First-principles data

Formula  Space group  Case  Theory  Result
ordered Hf₀.₂₅Zr₀.₇₅N  Cmmm, orthorhombic  -  PET-OMat-S (machine-learned potential)  G_Hill 131.0 GPa; polycrystalline Young's modulus (Hill) 332.3 GPa; VRH Poisson's ratio 0.269; aggregate compressional wave velocity VP 6.869 km s⁻¹; shear sound speed (polycrystalline) 3.863 km s⁻¹; elastic-constant Debye temperature TD 558.6 K
Al₂GaN₂As  P3m1, trigonal  -  PET-OMat-S (machine-learned potential)  G_Hill 45.34 GPa; polycrystalline Young's modulus (Hill) 120.1 GPa; elastic constant C11 162.6 GPa; elastic constant C12 61.29 GPa; elastic constant C13 97.05 GPa; elastic constant C33 220.4 GPa
AuIn  P4/mmm  started as Cmmm  PET-OMat-S (machine-learned potential)  G_Hill 3.99 GPa; polycrystalline Young's modulus (Hill) 11.72 GPa; elastic constant C11 71.32 GPa; elastic constant C12 56.01 GPa; elastic constant C13 56.62 GPa; elastic constant C33 112.8 GPa
Mg₄PBr₅  P6̄2m, hexagonal  -  PET-OMAD-S (machine-learned potential)  G_Hill 9.91 GPa; polycrystalline Young's modulus (Hill) 26.75 GPa; elastic constant C11 38.37 GPa; elastic constant C12 31.77 GPa; elastic constant C13 13.12 GPa; elastic constant C33 75.85 GPa